diamond-cubic germanium, point defect Rh(Ge), in its lowest form at each charge | r²SCAN (remark: the spin is unsure) | lowest principal elastic dipole moment at charge -1 and EF = Ev (positive sign: defect expands the lattice) -7.7 eV | P2 (principal elastic dipole components ordered P1 ≤ P2 ≤ P3, positive = expansive), q = -1, EF = E_VBM -5.9 eV | P1 in the -1 charge state for EF = Ev (elastic dipole principal values ordered P1 ≥ P2 ≥ P3, positive for dilatation of the crystal) 8.3 eV
wurtzite ZnO in P63mc, Pd on Zn's site, charge -1, spin 1/2, about Cs symmetry, nucleus: Pd with 3 O at 2.10 to 2.31 Å, part of the defect and with the most spin | HSE | N↑ − N↓ in the atom's Voronoi cell 0.767 electrons | l = 0 projected spin population in the atom's PAW sphere 0.011 electrons | p-orbital spin population in the atom's PAW sphere 0.005 electrons | d contribution to the site's PAW-sphere spin magnetisation 0.678 electrons
amorphous form of Ga2O3, Ga atom (bonded to 4 O at 1.84 to 1.89 Å) (the lower in coupling of 2 such), defect-free, quenched sample 7 | LAK on r2SCAN geometries (remark: such values missed their lab check; a learned potential made the glass) | gallium-71 quadrupolar coupling C_Q -5.3 MHz
the aqueous conversion of [Ge(C6H4O2)(H2O)] (trigonal pyramidal, singlet, ligand bound by 2 phenolic O) to [Ge(C6H4O2)(H2O)2] (seesaw, singlet, ligand bound by 2 phenolic O), balanced by liquid water; ligand, in any protonation state: catecholate | ωB97M-V/SMD//B3LYP-D4 with 12 explicit outer waters and a learned potential's vibrations (remark: not checked against measurements; unsure by about 10 kJ/mol) | ΔG⦵ at 25 °C 30.0 kJ/mol